1. ZnInGaO4 (space group R3m), tungsten at the gallium position (W(Ga)), orientationally averaged, ordered configuration, +3 charge state, without scattering by free carriers: PBEsol (partly with r²SCAN force constants) + T-matrix and Boltzmann transport (remark: the same calculation in r2SCAN missed its lab check on dopants that give free carriers; the defect's scattering is probably a little low; the real, disordered material conducts heat much less well) threshold defect concentration (lowering the lattice thermal conductivity at 300 K by 10%) 2.2e+19 cm⁻³, threshold defect concentration (lowering the lattice thermal conductivity at 300 K by 50%) 3.9e+20 cm⁻³
2. antipolar orthorhombic Pbca Hf0.5Zr0.5O2 with cation fractions of 3.12% gallium and 3.12% tantalum, fully relaxed Hf15Zr15GaTaO64 supercell, one special quasi-random structure: DFT (r2SCAN) (remark: not checked against measurements) energy relative to the polar Pca21 phase -7.3 meV per formula unit
3. wurtzite AlN, vanadium at the aluminum position, q = +2, n_def = 1 × 10²⁰ cm⁻³, no scattering by free carriers: HSE06 (partly with r²SCAN force constants) + T-matrix and Boltzmann transport (remark: the same calculation in r2SCAN missed its lab check on dopants that give free carriers; the defect's scattering is probably a little low) mean phonon-defect scattering rate from the force-constant change alone (2 THz) 0.15 ns⁻¹, mean phonon-defect scattering rate from the force-constant change alone (3 THz) 0.72 ns⁻¹, mean phonon-defect scattering rate from the force-constant change alone (4 THz) 2.2 ns⁻¹, mean phonon-defect scattering rate from the force-constant change alone (6 THz) 11 ns⁻¹, mean phonon-defect scattering rate from the force-constant change alone (8 THz) 44 ns⁻¹, mean phonon-defect scattering rate from the force-constant change alone (12 THz) 90 ns⁻¹
4. (110) surface of tungsten carrying 3.5 I per nm² on the terrace, etch step *WI + *I → WI2(g) (the W is an adatom, and takes I from the terrace), 1.13 nm² surface cell: rev-vdW-DF2//r²SCAN+rVV10 (remark: not checked against measurements; the open-shell product is less sure) desorption energy of the gaseous product 7.40 eV, desorption energy of the gaseous product (from its lowest adsorbed form found) 7.59 eV
5. normal spinel MgAl2O4, barium at the magnesium position (Ba(Mg)): hybrid DFT (HSE06) distance from the Ba atom to its nearest neighbour, O (charge +2) 2.33 Å, displacement of the Ba atom from the lattice site (charge +2) 0.60 Å, distance from the Ba atom to its nearest neighbour, O (charge +1) 2.17 Å, displacement of the Ba atom from the lattice site (charge +1) 0.17 Å, distance from the Ba atom to its nearest neighbour, O (charge 0) 2.24 Å, displacement of the Ba atom from the lattice site (charge 0) 0.01 Å
6. free-standing (210) slab of antipolar orthorhombic (Pbca) HfO2 with 3 cation layers, clean slab, indexed to a 10.0 × 5.2 × 5.0 Å bulk cell: HSE06 on r²SCAN+rVV10 geometries (remark: not checked against measurements) energy of the crystal that it was cut from relative to the bulk monoclinic (P21/c) phase 57.8 meV per cation
7. Si(111) with a full monolayer of H, one bound to each top Si atom, Cl atom (in ClMoO2; bonded to Mo) of the adsorbed product of the step Si-H* + MoO2Cl2 → Si-MoO2Cl* + HCl, surface coverage 0.87 nm⁻²: HSE06 ΔSCF on r²SCAN+rVV10 geometries (remark: its lab check passed, but had no case like this; the product may have lower forms; less sure, as electrons probably drifted into a level that the hole pulls down) core-level Cl 2p3/2 binding energy (from the vacuum level of the adsorbate-free surface, calibrated to one measured line) 204.19 eV
8. breakdown of CH2C already adsorbed on Ni/Si-terminated NiSi(111) into CH2* and adsorbed C: harmonic transition-state theory on RPBE//rev-vdW-DF2 (remark: the saddle has no imaginary mode on a rigid slab) log10 of the forward rate constant in s⁻¹ (200 °C) -10.2, log10 of the forward rate constant in s⁻¹ (300 °C) -6.1, log10 of the forward rate constant in s⁻¹ (400 °C) -3.2
9. CHNH(ads) → CNH(ads) + H(ads) on Si-terminated IrSi(011) (axes b < a < c): optB88-vdW//rev-vdW-DF2 (remark: the same calculation in rev-vdW-DF2 missed its lab check) activation barrier from the adsorbed reactant 1.21 eV
10. the reaction cyclo[CH2CH2CH2CHCH]* → cyclo[CH2CH2CHCHCH]* + H* on Si-terminated C49-TiSi2(021) (axes a < c < b): r²SCAN+rVV10//rev-vdW-DF2 (remark: not checked against measurements) reaction energy (each species adsorbed separately) 0.39 eV
11. TaI5* + SiH3* → TaI4* + SiH3I* step on the (10-12) surface of TaSi2 with Si termination: harmonic transition-state theory on RPBE//rev-vdW-DF2 (remark: close to its periodic image, so may depend on the cell's size; the barrier may be far too high, as the path may not begin at the reactant's lowest pose; further bonds break past the saddle) log10 of the forward rate constant in s⁻¹ (200 °C, per site at unit coverages) -1.0, log10 of the forward rate constant in s⁻¹ (300 °C, per site at unit coverages) 1.4, log10 of the forward rate constant in s⁻¹ (400 °C, per site at unit coverages) 3.2, log10 of the backward rate constant in s⁻¹ (300 °C, per site at unit coverages) -1.2
12. isolated slab with 12 metal-atom layers built from bulk P42/nmc Hf0.5Zr0.5O2 in the (100) orientation, indices in the a, b, c = 3.6, 3.6, 5.2 Å setting, Hf/Zr alternating plane by plane, adsorbate-free: r²SCAN+rVV10 (remark: not checked against measurements) energy of the crystal that it was cut from relative to the bulk monoclinic (P21/c) phase 94.5 meV per cation
13. the reaction Ti(NH3)Cl2* → TiCl2* + NH3* on N/Ti-terminated TiN(100): harmonic transition-state theory on r²SCAN+rVV10//rev-vdW-DF2 (remark: the same calculation in rev-vdW-DF2 missed its lab check on barriers) log10 of the forward rate constant in s⁻¹ (200 °C) 10.1, log10 of the forward rate constant in s⁻¹ (300 °C) 10.5, log10 of the forward rate constant in s⁻¹ (400 °C) 10.8, log10 of the backward rate constant in s⁻¹ (300 °C, per site at unit coverages) 10.7
14. orthorhombic Pca2_1 ZrO2 with Gd and Ti on 6.25% and 3.12% of the cation sites and compensating V_O on 1.56% of the O sites, stress-free, one Zr29Gd2TiO63 SQS, monodomain, 1 = long axis, 3 = polarization direction with fluorite as the nonpolar reference: DFT (PBEsol) (remark: not checked against measurements) piezoelectric constant e33 -1.37 C/m², piezoelectric constant e31 -1.47 C/m², piezoelectric constant e32 -1.67 C/m², piezoelectric constant e15 -0.17 C/m², piezoelectric constant e24 0.82 C/m²
15. wurtzite GaN (space group P6_3mc), nitrogen–gallium divacancy (V(N)–V(Ga)), charge +1, spin 1/2, about C1 symmetry, nucleus: N with 4 Ga at 1.94 to 1.96 Å, 2.98 Å from the atom with the most spin: hybrid DFT (HSE06) principal ¹⁴N hyperfine value (smallest in size) 2.40 MHz, principal ¹⁴N hyperfine value (middle in size) 2.41 MHz, principal ¹⁴N hyperfine value (largest in size) 8.38 MHz, core-polarization part of the isotropic ¹⁴N hyperfine coupling -1.87 MHz
16. gaseous Ga(O2CH)2⁻, singlet, rearranged, anion of: bis(formato)gallium: ωB97X-D3(BJ) shortest Ga-O distance 2.074 Å
17. gaseous SiHCl2NHC(CH3)3: ωB97X-D3(BJ) dipole moment 2.89 D
18. interstitial C near the interface of SiO2 on the polar faces of 4H-SiC, 0.9 Å into the amorphous SiO2 from interface 2, the C face, (000-1), of 4H-SiC against SiO2, bonded to 2 O + 1 Si at charge +1, bonded to 2 O + 2 Si at charge -2: TASK (remark: one site in one model; shallow levels aren't counted; includes a wider rearrangement of the stack) stable charge across the gap of 4H-SiC 0.00 e
19. Ni2Si (space group Pnma), H migration by the interstitial mechanism, no tunneling, in the fastest direction, along [010], under 1 bar of H2, as if the solution stayed dilute and no compound formed: RPBE + harmonic transition-state theory on rescaled r²SCAN geometries and vibrations (remark: not checked against measurements; reaching this path from the most stable site may cost more) log10 of the permeability in atoms/(m s) (100 °C) -0.1, log10 of the permeability in atoms/(m s) (400 °C) 8.6, log10 of the permeability in atoms/(m s) (800 °C) 12.7
20. gas-phase reaction GaMe2(OtBu) → GaMe2(OH) + Me2C=CH2: ωB97M-V//PBE0-D3(BJ) (remark: not checked against measurements) reaction enthalpy at 298 K 57.6 kJ/mol, Gibbs energy of reaction at 298 K and 1 bar 3 kJ/mol, Gibbs energy of reaction at 500 K and 1 bar -36 kJ/mol, Gibbs energy of reaction at 700 K and 1 bar -74 kJ/mol
21. gas-phase reaction HfCpCl3 + HOSiH2OSiH2OH → Hf(OSiH2OSiH2OH)Cl3 + CpH, second reactant: a molecular model of a pair of neighbouring silanols; surface modeled: silica: PBE0-D3(BJ)//ωB97X-D3(BJ) (remark: not checked against measurements; the new group bends back onto the metal, which a surface may not allow) reaction enthalpy at 298 K -28.2 kJ/mol
22. the reaction CH3CCH3* → CH3CCH2* + H* on Al-terminated Al3Ti(110): rev-vdW-DF2 C-H distance in the transition state (breaking bond) 1.56 Å, magnitude of the transition state's imaginary frequency (rigid slab) 1177 cm-1, net Bader charge on the adsorbate in the transition state -1.54 e, zero-point correction to the forward barrier -0.17 eV
23. I⁻ formation from gaseous GeHI by electron-induced ion-pair dissociation, leaving GeH⁺: ωB97M-V//ωB97X-D3(BJ) (remark: not checked against measurements) thermochemical threshold energy at 0 K 7.46 eV
24. wurtzite Al0.75Sc0.25N with 8.33% Y on the cation sublattice, (0001) film, -1% biaxial strain, Al32Sc12Y4N48 SQS cell, homogeneous polarization switching via the h-BN-like structure: DFT (PBEsol) (remark: not checked against measurements) switching barrier 296.7 meV per formula unit, energy of the reversed state relative to the start, with the dopants left in place 12.8 meV per formula unit
25. TaCr2 (space group Fd-3m), r2SCAN structure: r²SCAN+SOC + Boltzmann transport with a constant mean free path (remark: the same calculation in r2SCAN missed its lab check) apparent carrier density from the size of the mean Hall coefficient at 295 K 6.78 ×10²² cm⁻³, Hall mobility at 295 K per nm of mean free path 0.881 cm²/(V s)
26. bcc Mo Σ11 (332)[1-10] symmetric tilt grain boundary containing Sn, segregation site: most compressed Mo, boundary area per solute atom = 0.93 nm²: DFT (r2SCAN) (remark: this method missed its lab check) segregation energy from a substitutional site in bulk Mo (negative if bound) 0.28 eV
27. the gas-phase reaction Sn(NEtMe)2 → Sn(NHMe)(NEtMe) + C2H4: ωB97M-V//PBE0-D3(BJ) (remark: not checked against measurements) activation enthalpy at 298 K (one step) 266.6 kJ/mol, Gibbs energy of activation at 298 K and 1 bar (one step) 266 kJ/mol, Gibbs energy of activation at 500 K and 1 bar (one step) 265 kJ/mol, Gibbs energy of activation at 700 K and 1 bar (one step) 265 kJ/mol
28. N2 adsorbed on Ge(100)-(2×1), with one H on each dimer atom, coverage 0.78 per nm², intact: r²SCAN+rVV10 (remark: not checked against measurements) adsorption energy (negative if bound) -0.12 eV
29. Ga dangling bond (backed by three As) with Si in place of the Ga near the interface of Al2O3 on In0.5Ga0.5As(110), 0.8 Å into the In0.5Ga0.5As from interface 2, lower (110) face of In0.5Ga0.5As against Al2O3: hybrid DFT (HSE06) (remark: one site in one model; this method missed its lab check) isotropic Si-29 hyperfine coupling of the atom with the most spin (charge state +1) -420.6 MHz
30. the aqueous conversion of [In(NO3)(H2O)5]²⁺ (octahedral, singlet, ligand bound by 1 O) to [In(NO3)(H2O)6]²⁺ (capped trigonal prismatic, singlet, ligand bound by 1 O), balanced by liquid water; ligand, in any protonation state: nitrate: PBE0-D3(BJ)/SMD//B3LYP-D4 with no outer waters (remark: not checked against measurements) standard Gibbs energy change at 25 °C 17.7 kJ/mol
31. bixbyite In2O3, sulfur at the oxygen position (S(O)), charge +1, spin 1/2, about C1 symmetry, nucleus: In with 6 O at 2.12 to 2.25 Å, 3.57 Å from the atom with the most spin: PBEsol on HSE06 geometries (remark: this charge is never the stable one; the isotropic part lacks core polarization) isotropic ¹¹⁵In hyperfine coupling a -45.6 MHz, axial ¹¹⁵In hyperfine coupling b (A∥ = a + 2b) -1.16 MHz
32. amorphous Al2O3 between Mo(110) electrodes, O atom (bonded to 2 Al at 1.70 to 1.80 Å and 1 Mo at 2.37 Å; 2.4 Å into the amorphous Al2O3 from the electrode's outer plane) in a stack: PBEsol ΔSCF on r²SCAN geometries (remark: atoms' shifts narrowly missed their lab check; one small model of the interface; the stack has a lower, rebuilt form; the oxide's binding energies are probably too high) core-level O 1s binding energy (from the Fermi level, calibrated to one measured line) 530.80 eV